compound, system, theory, remark, result
C2H6 adsorbed on OH-terminated amorphous HfO2 (6.7 OH nm⁻²), "intact molecule, surface coverage 0.84 nm^-2", RPBE-D3//r2SCAN+rVV10, "not checked against measurements; one small patch, and a learned potential made the glass", "energy of adsorption, negative when adsorption is favorable -0.53 eV"
AlCl3 on F-functionalized α-cristobalite SiO2(101) (4.9 F per nm²), "intact molecule, surface coverage 0.61 nm^-2", r2SCAN+rVV10, "not checked against measurements; counts from the monomer, though the vapour can be largely dimers", "energy of adsorption, negative when adsorption is favorable -0.73 eV"
"CF/Ru(0001), clean surface", "intact molecule, surface coverage 0.99 nm^-2", RPBE, the same calculation in r2SCAN+rVV10 missed its lab check, "energy of adsorption, negative when adsorption is favorable -4.86 eV"
CH2 adsorbed on bare Mo(110), "coverage 0.89 per nm², intact", rev-vdW-DF2, the same calculation in r2SCAN+rVV10 missed its lab check, "energy of adsorption, negative when adsorption is favorable -4.90 eV"
SiBr4 on bare TiO2 anatase (101), "intact molecule, surface coverage 0.86 nm^-2", ωB97M-V//r2SCAN+rVV10, "not checked against measurements; at best metastable, as a reacted form is lower in r2SCAN+rVV10", "energy of adsorption, negative when adsorption is favorable -1.11 eV"
CO2 adsorbed on the Al-terminated θ-CuAl2(001) surface, -, rev-vdW-DF2, this method missed its lab check, "E_ad (negative = bound) -1.43 eV; formation energy referenced to gas-phase H2O, CH4 and H2 0.55 eV"
SiBrCl3 adspecies on the Si termination of TaSi2(10-12), -, rev-vdW-DF2, this method missed its lab check, E_ad (negative = bound) -0.45 eV; formation energy w.r.t. HCl(g) + SiH4(g) + HBr(g) + H2(g) -3.55 eV
"bis(N,N'-diisopropylacetamidinato)magnesium adsorbed on hydroxylated α-Al2O3(0001), with 15.3 bridging OH per nm²", "intact molecule, surface coverage 0.73 nm^-2", r2SCAN+rVV10, not checked against measurements, "energy of adsorption, negative when adsorption is favorable -1.65 eV"
"ClF3 on hydroxyl-covered rutile SnO2 (110) with μ1-OH and bridging OH densities of 4.7 and 4.7 nm⁻², respectively", "intact molecule, surface coverage 0.78 nm^-2", ωB97M-V//r2SCAN+rVV10, not checked against measurements; depends on the slab's thickness; a bond of the surface opens, "energy of adsorption, negative when adsorption is favorable -0.56 eV"
"SOCl2/hydroxylated m-ZrO2(-111), bridging OH density 4.5 nm⁻²", "intact molecule, surface coverage 0.75 nm^-2", RPBE-D3//r2SCAN+rVV10, "not checked against measurements; at best metastable, as a reacted form is lower in r2SCAN+rVV10", "energy of adsorption, negative when adsorption is favorable -0.58 eV"
PH3 adspecies on the Si termination of NiSi2(111), -, rev-vdW-DF2, this method missed its lab check, E_ad (negative = bound) -0.39 eV
"Hf(OMe)4 adsorbed on amorphous Si2N2O with 1.7 NH2, 3.4 OH and 3.4 NH per nm²", "intact molecule, surface coverage 0.85 nm^-2", r2SCAN+rVV10, "not checked against measurements; one small patch, and a learned potential made the glass; counts from the monomer, though the vapour can be largely dimers; the surface is metastable, as it has a lower form", "energy of adsorption, negative when adsorption is favorable -1.57 eV"
"ZrCl4 adsorbed on Si(100)-(2×1), with one F on each dimer atom", "coverage 0.85 per nm², intact", RPBE-D3//r2SCAN+rVV10, "not checked against measurements; at best metastable, as a reacted form is lower in r2SCAN+rVV10", "energy of adsorption, negative when adsorption is favorable -0.25 eV"
AlH3(N(CH3)3) adsorbed on Al-terminated RuAl(100), -, RPBE//rev-vdW-DF2, the same calculation in rev-vdW-DF2 missed its lab check, "E_ad (negative = bound) -1.28 eV; E_form using solid Al and CH4, NH3 and H2 gases as references 2.09 eV"
"EtOH adsorbed on fluorinated bixbyite In2O3(111), with 3.4 bridging F per nm²", "intact molecule, surface coverage 0.56 nm^-2", RPBE-D3//r2SCAN+rVV10, not checked against measurements, "energy of adsorption, negative when adsorption is favorable -1.09 eV"
HfCl4/MgO(100) adsorption system with a bare substrate, "intact molecule, surface coverage 0.71 nm^-2", RPA+rSE@PBEsol//r2SCAN+rVV10, not checked against measurements; a bond of the surface opens, "energy of adsorption, negative when adsorption is favorable -2.38 eV"
N2H4 on the (111) surface of rhodium, -, RPBE//rev-vdW-DF2, the same calculation in rev-vdW-DF2 missed its lab check, E_ad (negative = bound) -0.60 eV; reaction energy of formation from gaseous NH3 and gaseous H2 1.41 eV
MoO2Cl2 adsorbed on Si-terminated tetragonal MoSi2(112) precovered with 4.8 Cl per nm², 1.24 nm² cell, rev-vdW-DF2, "this method missed its lab check on clean surfaces; the surface itself rearranges; the layer rearranges into a higher form than its reference, and a lower one may exist", E_ad (negative = bound) -1.38 eV
O3 on Ir(111) in the presence of preadsorbed acac (3.1 ligands/nm²), "1.61 nm² cell, acac: acetylacetonate", optB88-vdW//rev-vdW-DF2, "the same calculation in rev-vdW-DF2 missed its lab check on clean surfaces; the layer rearranges into a higher form than its reference, and a lower one may exist; an adsorbed state may be short-lived; it may split as it lands; the layer has a lower arrangement that the search missed; the search may have missed a lower arrangement of the layer", E_ad (negative = bound) -2.76 eV
Co(CO)4 adsorbate on the CoSi(100) slab with mixed Co–Si termination and a pre-existing Co adlayer of 20.5 atoms/nm², slab cell with a surface area of 1.17 nm², r2SCAN+rVV10//rev-vdW-DF2, the same calculation in rev-vdW-DF2 missed its lab check on clean surfaces; the energy of spin polarization is rev-vdW-DF2's; an adsorbed state may be short-lived; it may split as it lands; the slab's lower magnetic state isn't used, E_ad (negative = bound) -5.40 eV
F2 on 1 ML H-capped 4H-SiC(0001) (one H atop each top Si), "intact molecule, surface coverage 1.02 nm^-2", HSE06-D3//r2SCAN+rVV10, "not checked against measurements; at best metastable, as a reacted form is lower in r2SCAN+rVV10", "energy of adsorption, negative when adsorption is favorable -0.06 eV"
"Si0.5Ge0.5(100) with OH on each dimer's Si and H on its Ge, on alternate sides of the row, with adsorbed H2O2", "intact molecule, surface coverage 0.82 nm^-2", ωB97M-V//r2SCAN+rVV10, "not checked against measurements; one random arrangement of the alloy; at best metastable, as a reacted form is lower in r2SCAN+rVV10", "energy of adsorption, negative when adsorption is favorable -0.64 eV"
"butanal adsorbed on TiN(111), with a full layer of O in the places of the next N, and H on one O in three", "intact molecule, surface coverage 1.08 nm^-2", rev-vdW-DF2, "not checked against measurements; an idealized termination; at best metastable, as a reacted form is lower in r2SCAN+rVV10", "energy of adsorption, negative when adsorption is favorable -0.71 eV"
"trimethyl(pyrrolidino)silane adsorbed on diamond(100)-(2×1), with one H on each dimer atom", "coverage 0.99 per nm², intact", ωB97M-V//r2SCAN+rVV10, not checked against measurements, "energy of adsorption, negative when adsorption is favorable -0.78 eV"
SiCl3N(C(CH3)(NCH(CH3)2))(CH(CH3)2) adsorbed on Ni/Si-terminated NiSi(111), -, r2SCAN+rVV10//rev-vdW-DF2, "the same calculation in rev-vdW-DF2 missed its lab check; a lower, chelated state may have been missed", "E_ad (negative = bound) -1.20 eV; ΔE_form against gas-phase CH4, NH3, SiH4, HCl and H2 3.30 eV"
InMe3 adsorbed on bare β-Si3N4(0001), "intact molecule, surface coverage 0.67 nm^-2", HSE06-D3//r2SCAN+rVV10, "not checked against measurements; partly dissociated, with a bond stretched by over 18%; the surface is metastable, as it has a lower form; at best metastable, as a reacted form is lower in r2SCAN+rVV10", "energy of adsorption, negative when adsorption is favorable -3.38 eV"
HF/GaN(0001) with OH and H2O on the top-layer Ga atoms in a 3:1 ratio, "intact molecule, surface coverage 0.95 nm^-2", RPA@PBEsol//r2SCAN+rVV10, "not checked against measurements; the slab has an unscreened polarization field; the surface is metastable, as it has a lower form", "energy of adsorption, negative when adsorption is favorable -0.68 eV"
AlCpCl2 adsorbed on Al/Rh-terminated RhAl(110), -, optB88-vdW//rev-vdW-DF2, the same calculation in rev-vdW-DF2 missed its lab check, "E_ad (negative = bound) -2.53 eV; E_form using solid Al and CH4, HCl and H2 gases as references 0.89 eV"
CoCp2 adsorbed on bare NiAl(110), "intact molecule, surface coverage 1.08 nm^-2", vdW-DF2, the same calculation in r2SCAN+rVV10 missed its lab check, "energy of adsorption, negative when adsorption is favorable -0.76 eV"